TaSbO5 (I4mm) / DFT-PBE (remark: doubtful: it includes the strain energy of another functional's geometry) / formation enthalpy: -1.8 eV atom⁻¹
sodium iron niobium oxide NaFeNb2O6 (P4/mmm) / LAK / density of states within about 0.2 eV of the Fermi energy: 0.351 states/eV per atom / electron spin polarization in an energy window around EF: -57.27 % / max. atomic spin moment ms: 3.299 μB